Computed values

the gas-phase protolysis NbBr5 + HCl → NbBr4Cl + HBr was studied in ωB97M-V//ωB97X-D3(BJ) (remark: this method missed its lab check on activation energies), where its activation enthalpy ΔH‡ at 298 K for the singlet pathway from isolated reactants equals 21.1 kJ mol⁻¹.

Within r²SCAN-D4//ωB97X-D3(BJ), the ligand redistribution TaBr₅(g) + SiCl₄(g) → TaBr₄Cl(g) + SiBrCl₃(g) (remark: not checked against measurements) is found to have an activation enthalpy ΔH‡ at 298 K for the singlet pathway from isolated reactants of 95.5 kJ mol⁻¹.